{"formula": "4H-SiC", "sg": "P63mc", "case": "interstitial C next to interstitial O, net spin 0 μB at charge +2 and 1 μB at charge +1", "xc": "HISS + one-dimensional multiphonon theory with HSE06 coupling", "remark": "such values missed their lab check badly, and real capture can be far faster", "direct multiphonon capture cross-section at 300 K (hole capture at charge +1) [cm²]": 1.5e-20}